GFN1-xTB (tight binding) run on ordered W0.75Mo0.25S2 [Pmm2, no. 25], (010)-plane biaxial strain: +1.6% finished: hole effective mass (harmonic mean over directions) = 0.785 m_e, strain energy = 5.997 meV/atom, avg. in-plane stress (+ = tension) = 3.412 GPa